First-principles data

Within DFT (r2SCAN), the Si_Ga–Si_Ga center in gallium(III) phosphide (GaP) (charge +1, C2v symmetry, local vibrational mode: the 4th highest of 6, shared by the defect's Si and Si) is found to have a share of the mode's kinetic energy (on the other of the defect's two Si) of 0.26, a share of the mode's kinetic energy (on one of the defect's two Si) of 0.25, a share of the mode's kinetic energy (on a P 2.29 Å from the defect's Si, the higher in share of 2 such) of 0.10, a share of the mode's kinetic energy (on a P 2.29 Å from the defect's Si, the lower in share of 2 such) of 0.10, a share of the mode's kinetic energy (on a P 2.28 Å from the defect's Si, the highest in share of 4 such) of 0.06 and a share of the mode's kinetic energy (on a P 2.28 Å from the defect's Si, the 2nd highest in share of 4 such) of 0.06. Within DFT (r2SCAN), the C_O–Ge_Zr center in monoclinic zirconium oxide (charge +4, at a 3-fold site of O, C1 symmetry, local vibrational mode: the 2nd highest of 3, mainly a stretch of O-C) is found to have a share of the mode's kinetic energy (on the defect's C) of 0.65 and a share of the mode's kinetic energy (on an O 1.28 Å from the defect's C) of 0.34. The point defect N_O in rutile germanium oxide (P4_2/mnm) (charge -1, C2v symmetry, local vibrational mode: the only one) was studied in DFT (r2SCAN), where its share of the mode's kinetic energy (on the defect's N) equals 0.84, its share of the mode's kinetic energy (on a nearby O) equals 0.08, its share of the mode's kinetic energy (on a Ge 1.82 Å from the defect's N) equals 0.02 and its angle of the motion from the c axis (for the defect's N) equals 90 degrees. Mg on In's site next to Si on In's site in zinc-blende InP (F-43m) (charge 0, Cs symmetry, local vibrational mode: the 4th highest of 12 found about its light atoms) was studied in DFT (r2SCAN) (remark: further local modes may be missing), where its share of the mode's kinetic energy (on the defect's Mg) equals 0.42, its share of the mode's kinetic energy (on a P 2.51 Å from the defect's Mg, the higher in share of 2 such) equals 0.23, its share of the mode's kinetic energy (on a P 2.51 Å from the defect's Mg, the lower in share of 2 such) equals 0.22 and its angle of the motion from a ⟨110⟩ direction (for the defect's Mg) equals 1 degrees. Within DFT (r2SCAN), the Si_Al–Si_Al center in aluminium nitride (AlN) (charge 0, C1 but nearly Cs symmetry, local vibrational mode: the 2nd highest of 2, mostly of atoms other than the defect's Si and Si, in a phonon gap) is found to have a share of the mode's kinetic energy (on an N 1.80 Å from the defect's Si, the highest in share of 3 such) of 0.37, a share of the mode's kinetic energy (on an N 1.80 Å from the defect's Si, the 2nd highest in share of 3 such) of 0.09, a share of the mode's kinetic energy (on the defect's Si with the longer distance to its nearest N) of 0.05, a share of the mode's kinetic energy (on an N 1.80 Å from the defect's Si, the 3rd highest in share of 3 such) of 0.04 and a share of the mode's kinetic energy (on an N 1.79 Å from the defect's Si) of 0.03. Within DFT (r2SCAN), the N_i–N_i center in gallium(III) nitride (GaN) (charge +1, C1 symmetry, local vibrational mode: the 2nd highest of 7, shared by the defect's N and N) is found to have a share of the mode's kinetic energy (on the other of the defect's two N) of 0.66, a share of the mode's kinetic energy (on an N 1.40 Å from the defect's N) of 0.18, a share of the mode's kinetic energy (on one of the defect's two N) of 0.14 and an angle of the motion from the c axis (for the other of the defect's two N) of 49 degrees. Within DFT (r2SCAN), the Si_Al–H_i center in aluminium arsenide (AlAs) (charge 0, C3v symmetry, local vibrational mode: the 2nd highest of 2, a bend or wag of H across its bond to Si, 2-fold degenerate) is found to have a share of the mode's kinetic energy (on the defect's H) of 0.98. Within DFT (r2SCAN), the C_O–H_i center in polar orthorhombic hafnium dioxide (Pca2_1) (charge +1, at a 3-fold site of O, C1 symmetry, local vibrational mode: the 4th highest of 4, a bend or wag of H across its bond to C) (remark: may lie within the host's longitudinal optical band) is found to have a share of the mode's kinetic energy (on the defect's H) of 0.42 and a share of the mode's kinetic energy (on the defect's C) of 0.41. The C_O–Zn_Al center in alpha-aluminium oxide (R-3c) (charge +1, C1 symmetry, local vibrational mode: the only one) was studied in DFT (r2SCAN) (remark: may lie within the host's longitudinal optical band), where its share of the mode's kinetic energy (on the defect's C) equals 0.52, its share of the mode's kinetic energy (on a nearby O) equals 0.12, its share of the mode's kinetic energy (on an O 1.55 Å from the defect's C) equals 0.08, its share of the mode's kinetic energy (on an O 1.57 Å from the defect's C) equals 0.07, its share of the mode's kinetic energy (on an Al 2.01 Å from the defect's C) equals 0.06 and its angle of the motion from the c axis (for the defect's C) equals 20 degrees. The Hf_La–H_i center in A-lanthanum(III) oxide (charge +2, C1 symmetry, local vibrational mode: the highest of 3 found about its light atoms, mainly a stretch of O-H) was studied in DFT (r2SCAN), where its share of the mode's kinetic energy (on the defect's H) equals 0.94, its share of the mode's kinetic energy (on an O 0.99 Å from the defect's H) equals 0.06 and its angle of the motion from the c axis (for the defect's H) equals 52 degrees. The V_O–H_i center in cubic scandium(III) oxide (charge -1, C1 symmetry, local vibrational mode: the 3rd highest of 3) was studied in DFT (r2SCAN), where its share of the mode's kinetic energy (on the defect's H) equals 0.71, its share of the mode's kinetic energy (on an O 2.34 Å from the defect's H) equals 0.04 and its angle of the motion from a ⟨111⟩ direction (for the defect's H) equals 13 degrees. The N_O–Sc_Mg center in magnesia (MgO) (charge 0, C4v symmetry, local vibrational mode: the only one, mainly a stretch of Sc-N) was studied in DFT (r2SCAN), where its share of the mode's kinetic energy (on the defect's N) equals 0.68, its share of the mode's kinetic energy (on a Sc 2.00 Å from the defect's N) equals 0.06 and its angle of the motion from a ⟨100⟩ direction (for the defect's N) equals 0 degrees. Within DFT (r2SCAN), N on O's site next to interstitial H in cubic Y2O3 (Ia-3) (charge 0, C1 symmetry, local vibrational mode: the highest of 3, mainly a stretch of N-H) is found to have a share of the mode's kinetic energy (on the defect's H) of 0.94, a share of the mode's kinetic energy (on the defect's N) of 0.07 and an angle of the motion from a ⟨111⟩ direction (for the defect's H) of 6 degrees. C on Si's site next to C on Si's site in 3C-SiC (F-43m) (3C polytype, charge +2, Cs symmetry, local vibrational mode: the 2nd highest of 6) was studied in DFT (r2SCAN) (remark: the structure may be metastable in r2SCAN; may lie within the host's longitudinal optical band), where its share of the mode's kinetic energy (on the defect's C with the longer distance to its nearest C) equals 0.54, its share of the mode's kinetic energy (on a C 1.53 Å from the defect's C, the highest in share of 3 such) equals 0.17, its share of the mode's kinetic energy (on a C 1.53 Å from the defect's C, the 2nd highest in share of 3 such) equals 0.09, its share of the mode's kinetic energy (on a C 1.53 Å from the defect's C, the 3rd highest in share of 3 such) equals 0.08 and its angle of the motion from a ⟨111⟩ direction (for the defect's C with the longer distance to its nearest C) equals 20 degrees. Within DFT (r2SCAN), the P_Te–H_i center in cadmium(II) telluride (CdTe) (charge 0, C3v symmetry, local vibrational mode: the 2nd highest of 4, a bend or wag of H across its bond to P, 2-fold degenerate) (remark: the structure may be metastable in r2SCAN) is found to have a share of the mode's kinetic energy (on the defect's H) of 0.92 and a share of the mode's kinetic energy (on the defect's P) of 0.07.